First-principles data

With DFT-HSE06, we obtain for ScSiS3 in P-31m a theoretical bandgap energy of 2.02 eV.
With DFT-HSE06, we obtain for tetradymite (Bi14Te13S8) in R-3 a theoretical bandgap energy of 0.88 eV.
With DFT-HSE06, we obtain for BiInS2 in P21/c a theoretical bandgap energy of 0.88 eV.
Calculations on Cs2Pt(BrO3)6 in R-3 with DFT-r2SCAN yield a theoretical bandgap energy of 2.95 eV.